DFT results

wurtzite AlN, hydrogen–germanium complex (H$_\text{i}$–Ge$_\text{Al}$), charge -1, spin 1/2, about Cs symmetry, nucleus: N with 3 Al at 1.84 Å, 2.3 Å from the atom with the most spin by r²SCAN on HSE06 geometries (remark: this charge is never the stable one) → quadrupolar coupling constant C$_Q$ for nitrogen-14 0.83 MHz, net spin within the atom's Voronoi cell 0.171 electrons
wurtzite GaN (space group P63mc), As on N's site next to Fe on Ga's site, charge +1, spin 2, about C3v symmetry, nucleus: N with 1 Fe at 1.91 Å and 3 Ga at 1.95 to 1.98 Å, 1.91 Å from the atom with the most spin, mean of 3 alike by DD-PBE0 on HSE06 geometries (remark: may be spin-contaminated; the sign means little, as η is near 1) → quadrupolar coupling constant C$_Q$ for nitrogen-14 0.58 MHz
sinoite (Si$_2$N$_2$O), phosphorus–aluminum complex (P$_\text{Si}$–Al$_\text{Si}$), charge +1, spin 1/2, about C1 symmetry, nucleus: N with 2 Si at 1.69 to 1.71 Å and 1 Al at 1.80 Å, 2.88 Å from the atom with the most spin by r²SCAN on HSE06 geometries → quadrupolar coupling constant C$_Q$ for nitrogen-14 -0.94 MHz, net spin within the atom's Voronoi cell 0.094 electrons
beta-Si$_3$N$_4$ (space group #176), palladium substitutional on silicon (Pd$_\text{Si}$), charge -1, spin 3/2, about Cs symmetry, nucleus: N with 3 Si at 1.75 Å, 2.94 Å from the atom with the most spin by r²SCAN on HSE06 geometries (remark: the ground state is unsure) → quadrupolar coupling constant C$_Q$ for nitrogen-14 -2.08 MHz, net spin within the atom's Voronoi cell 0.042 electrons
c-BN, boron on the nitrogen site (B$_\text{N}$), charge 0, spin 1, about Cs symmetry, nucleus: N with 4 B at 1.54 to 1.58 Å, 2.57 Å from the atom with the most spin, mean of 2 alike by r²SCAN on HSE06 geometries (remark: the ground state is unsure) → quadrupolar coupling constant C$_Q$ for nitrogen-14 -0.26 MHz, net spin within the atom's Voronoi cell 0.051 electrons
alpha-Al$_2$O$_3$ (space group #167), copper–nitrogen complex (Cu$_\text{i}$–N$_\text{O}$), charge -1, spin 1/2, about C1 symmetry, nucleus: N with 4 Al at 1.86 to 2.01 Å and 1 Cu at 1.93 Å, part of the defect, 3.79 Å from the atom with the most spin by r²SCAN on HSE06 geometries (remark: this charge is never the stable one) → quadrupolar coupling constant C$_Q$ for nitrogen-14 -0.55 MHz, net spin within the atom's Voronoi cell 0.009 electrons
HfSiO4 (space group I41/amd), B on Si's site next to N on O's site, charge -1, spin 1/2, about Cs symmetry, nucleus: N with 1 B at 1.55 Å and 2 Hf at 2.18 to 2.24 Å, part of the defect and with the most spin by r²SCAN on HSE06 geometries → quadrupolar coupling constant C$_Q$ for nitrogen-14 5.83 MHz, net spin within the atom's Voronoi cell 0.861 electrons
zinc-blende GaAs (space group #216), silicon–nitrogen complex (Si$_\text{Ga}$–N$_\text{As}$), charge 0, spin 1/2, about Cs symmetry, nucleus: N with 1 Si at 1.83 Å and 3 Ga at 2.14 to 2.16 Å, part of the defect, 1.83 Å from the atom with the most spin by r²SCAN on HSE06 geometries (remark: this charge is never the stable one; probably depends on the cell's size) → quadrupolar coupling constant C$_Q$ for nitrogen-14 0.47 MHz, net spin within the atom's Voronoi cell 0.066 electrons